Computed values

1. B20 CoGe (P213): DFT (r2SCAN) energy of formation -0.1 eV/atom
2. InAl5P2As4 (No. 156), pressure: 1 GPa: DFT (LDA) volume 22 Å³/atom